formula; system; functional; remark; result
(2×1)-reconstructed Si(100) carrying one F on every dimer atom; "etch step F2(g) → F (on a further Si) + F (on its neighbour Ge and a further Si), with the surface's Ge-Si parted (the first reaction of F2 near the Si-Ge back bond of (*Ge)2SiF2; once the site has reacted with 1 F2; Ge in place of two of the site's Si neighbours), 1.18 nm^2 surface supercell"; rev-vdW-DF2//r²SCAN+rVV10; "r2SCAN+rVV10 missed its lab check on barriers; another bond may react more easily; the saddle may be that of another motion"; "activation energy from the adsorbed state 0.03 eV; transition-state energy relative to the separated reactants -0.07 eV; reverse activation energy 5.40 eV; effective barrier, defined as the largest rise from any state to a later state 0.03 eV"
dried a-SiO2 substrate with strained Si exposed at the surface and free OH at 1.4 groups/nm²; reaction O-H* + SiMe3(NMe2) → O-SiMe3* + HNMe2 (SiMe3(NMe2) = (dimethylamino)trimethylsilane), simulation cell cross-section 1.45 nm²; optB88-vdW//r²SCAN+rVV10; "r2SCAN+rVV10 missed its lab check on barriers; one patch of a glass that a learned potential made; the slab has a lower form"; "activation barrier from the adsorbed state 1.26 eV; transition-state energy relative to the separated reactants -0.69 eV"
Ge(111), with one H on each top Ge atom; etch step (*Ge)3GeH + H2O(g) + NH3(g) → (*Ge)3Ge(OH) + H2(g) + NH3(g) (H2O replacing H, with NH3 as the proton's relay), 1.25 nm² cell; RPBE//r²SCAN+rVV10; r2SCAN+rVV10 missed its lab check on barriers; "activation energy from the adsorbed state 1.48 eV; transition-state energy relative to the separated reactants 1.47 eV; energy barrier for the back reaction from the adsorbed product complex 1.37 eV"
Si0.5Ge0.5(100)-(2×1), with one H on each dimer atom; etch step (*Ge)2(*SiH)GeH + HCl(g) → (*Ge)2(*SiH)GeCl + H2(g) (HCl replacing H), 1.22 nm² cell; r²SCAN+rVV10; "this method missed its lab check on barriers; one random arrangement of the alloy"; "activation energy from the adsorbed state 1.15 eV; transition-state energy relative to the separated reactants 0.96 eV; energy barrier of the back reaction from the adsorbed products 1.70 eV; maximum energy climb along the path through desorption, from any state to a later one 1.15 eV"
a-Si3N4 with 4.3 NH2/nm² and 4.3 NH/nm²; reaction NH2* + OctSH → C8H17S* + NH3 (OctSH = 1-octanethiol), simulation cell cross-section 2.33 nm²; ωB97M-V//r²SCAN+rVV10; "r2SCAN+rVV10 missed its lab check on barriers; its edge-sharing tetrahedra may be unusually reactive; one patch of a glass that a learned potential made; the slab has a lower form"; "activation barrier from the adsorbed state 1.13 eV; transition-state energy relative to the separated reactants 0.05 eV"